Computed values

- Cl in place of one Ni atom in the top plane of the ferromagnetic Ni(111) surface, Cl relaxes off the site: r2SCAN+rVV10 on rescaled rev-vdW-DF2 geometries (remark: the same calculation in rev-vdW-DF2 missed its lab check on pure metals; metastable, as the impurity lies lower away from the site) substitution energy with Cl referenced to HCl(g) − ½ H$_2$(g) and Ni to ferromagnetic bulk Ni -0.47 eV, segregation energy relative to the equivalent site 4.0 Å below the surface (negative if this site is favored) -3.68 eV
- gaseous AuMe2, name: dimethylgold: ωB97X-D3(BJ) q$_{Hirshfeld}$(Au) 0.24 e, Hirshfeld fragment charge per coordinated methyl group -0.12 e, Hirshfeld spin population on the Au atom 0.36, Hirshfeld spin population of each methyl group bound to the central atom 0.32
- bare Ru(0001) surface, reaction [C2H5O]* + HfI4 → I* + [C2H5O]HfI3 at a full inhibitor layer of ethanol (bound by EtOH → C2H5O* + ½ H2; 5.7 per nm²), 1.57 nm² periodic slab model: rev-vdW-DF2//r2SCAN+rVV10 (remark: not checked against measurements; a lower path may exist; from a constrained structure, not a true saddle; the top may be a constrained point on the way into the layer) transition-state energy referenced to the reactants at infinite separation 0.66 eV
- amorphous HfO2, reaction Hf-O + CH3OH → Hf-OCH3 + H-O of one molecule with one Hf-O bond, at one 2.17 Å bond picked as typical, with the attacked Hf bonded to 7 O, and the leaving O to 4 Hf at angles of 101°, 106° and 130° to the bond, with the molecule beside it, before it reacts: r2SCAN+rVV10 (remark: a learned potential made the glass; other bonds change too) distance of the departing oxygen atom from the attacked hafnium atom 2.16 Å, Hf–O distance (attacked atom to the molecule's O) 2.07 Å, r(O_mol···H_transferred) 1.06 Å, d(O_leaving–H_transferred) 3.71 Å
- the gas-phase reaction GeH3(SH) → GeH2 + H2S: PBE0-D3(BJ) magnitude of the imaginary frequency at the transition state 962 1/cm, d(Ge-H) of the breaking bond in the transition state 1.641 Å, d(Ge-S) of the breaking bond in the transition state 2.532 Å, forming S-H bond length in the transition state 1.709 Å
- non-crystalline In–Ga–Zn oxide with [In]:[Ga]:[Zn] = 2:1:2, Zn atom (bonded to 5 O; to 4 O without the defect; 2.52 Å from the defect) at interstitial H (charge -1; as a hydroxyl; nearest metals Zn at 2.5 Å, In at 2.7 Å, Ga at 2.7 Å, Ga at 2.9 Å and Ga at 3.0 Å): r2SCAN (remark: not checked against measurements; a learned potential made the glass; it may ionize in a larger cell; metals trap two of the electrons, and in HSE06 such forms are almost never as stable as charge +1; includes a lasting rearrangement of the glass; without the cell's charged background, about 0.2 eV higher per unit of positive charge; with the core hole its sign may differ) Zn 1s XPS binding energy shift (initial-state approximation) referenced to the mean of all Zn sites in the defect-free film -0.22 eV, Zn 1s BE shift (initial state only, same atom, defective minus pristine) -0.48 eV
- amorphous In2O3, O atom (neighbours In at 2.08 Å (which has 4 O), In at 2.19 Å (4 O), In at 2.24 Å (5 O), In at 2.29 Å (7 O); 2.55 Å from the defect) at an O vacancy (charge 0; the missing O was bonded to 3 In; nearest metals In at 1.8 Å, In at 1.8 Å, In at 2.5 Å, In at 3.4 Å and In at 3.7 Å): LAK ΔSCF on r2SCAN geometries (remark: not checked against measurements; a learned potential made the glass) O 1s XPS binding energy shift vs. the mean over O atoms in the defect-free film 0.44 eV
- the gas-phase ion-pair formation e⁻ + BCl2(dmae) → BCl2⁻ + dmae⁺ (rearranged) + e⁻, dmae: 2-dimethylaminoethoxo: r2SCAN-D4//ωB97X-D3(BJ) (remark: not checked against measurements) thermochemical threshold E$_{th}$(0 K) 9.89 eV